* amorphous InGaZnO4, Zn atom (bonded to 5 O; 2.49 Å from the defect) at interstitial H (charge +1; as a hydroxyl; nearest metals Ga at 2.3 Å, Zn at 2.5 Å, Zn at 2.5 Å, In at 2.6 Å and Zn at 2.7 Å): r2SCAN (remark: such values missed their lab check; a learned potential made the glass) C_Q(⁶⁷Zn) 22.5 MHz, EFG asymmetry parameter η 0.79